* NbVCP (space group P6_3mc): r²SCAN permittivity at 633 nm (ε1) 0.59, permittivity at 633 nm (ε2) 20
* Sn4SbTe2S (space group P2/m): r²SCAN+rVV10 permittivity at 633 nm (ε1) -12, permittivity at 633 nm (ε2) 44
* Mo3Rh2Ir3 (space group Immm): r²SCAN permittivity at 633 nm (ε1) -7.3, permittivity at 633 nm (ε2) 49
* MnCoNiIn (space group F-43m): r²SCAN permittivity at 633 nm (ε1) -3.7, permittivity at 633 nm (ε2) 20
* Co9S8 (space group Fm-3m): r²SCAN permittivity at 633 nm (ε1) 7.0, permittivity at 633 nm (ε2) 28
* Ta5Mn4Rh (space group P4/mmm): r²SCAN permittivity at 633 nm (ε1) 14, permittivity at 633 nm (ε2) 31
* Sc6NiGe2 (space group P-62m): r²SCAN permittivity at 633 nm (ε1) 3.0, permittivity at 633 nm (ε2) 11
* LaCoAl4 (space group Pmma): r²SCAN permittivity at 633 nm (ε1) 3.4, permittivity at 633 nm (ε2) 27